DFT results

monoclinic Rb3Ag2UCl9 (C2/m) | r2SCAN+U | N<sub>v</sub> at 300 K 4.9e+19 per cm³ | VB1–VB2 splitting in the spin channel of the VBM 0.15 eV | energy spacing ΔE between the α- and β-spin valence-band tops 0.02 eV
MgGa<sub>2</sub>S<sub>4</sub> (I-4) | DFT (r2SCAN) | average QTAIM atomic volume of Mg 6.4 Å3 | average QTAIM atomic volume of Ga 12.5 Å3 | average QTAIM atomic volume of S 31.0 Å3
TlCd<sub>3</sub>O<sub>4</sub> (Pmn2<sub>1</sub>) | DFT (r2SCAN) | luminous transmittance T<sub>lum</sub> for a 10 nm thin film 85 % | spectral width of the indefinite-permittivity range 0.26 eV | mean imaginary dielectric constant ε₂ due to interband transitions at wavelengths of 800 to 2500 nm 0.92
La<sub>4</sub>SiTe<sub>2</sub>Se (P2/m) | r2SCAN+rVV10 | compression modulus 63 GPa
Fe<sub>2</sub>PuCl<sub>8</sub> (C2/m) | r2SCAN+U+rVV10 | E above hull 114 meV atom⁻¹ | density 3.59 g/cm³ | heat of formation with spin-orbit effects included -1.491 eV per atom
CaHfSi<sub>2</sub>O<sub>7</sub> (C2) | DFT (r2SCAN) | electron effective mass m* 0.70 m_0
Cs<sub>5</sub>Cd<sub>2</sub>Tl<sub>11</sub> (Amm2) | DFT (r2SCAN) | calculated energy band gap 0.00 eV
YHfRh<sub>2</sub> (P4/mmm) | DFT (r2SCAN) | V/N 18.4 Å³/atom
ordered MnCoNiIn<sub>0.5</sub>Ga<sub>0.5</sub> (P-4m2) | DFT (r2SCAN) | magnetic moment 1.28 Bohr magnetons per atom
Ni4Rh4Pt (I4/mmm) | DFT (r2SCAN) | electric field gradient V<sub>zz</sub> at Ni 1.73 ×10²¹ V/m² | quadrupole asymmetry parameter for nickel 0.75 | modulus of the nickel nuclear quadrupole coupling e²Qq/h 6.77 MHz | highest NQR transition frequency for Ni 3.69 MHz | electric field gradient V<sub>zz</sub> at Rh -0.96 ×10²¹ V/m² | quadrupole asymmetry parameter for rhodium 0.38
V<sub>5</sub>Ir (Cmmm) | DFT (r2SCAN) | ρλ along the worst axis 10.5 ×10⁻¹⁶ Ω m²
NiTa2O6 (Pbcn) | r2SCAN+U | conduction-band effective mass along a 1.8 m_0 | electron effective mass along c 3.9 m_0 | effective electron mass in the b direction 5.4 m_0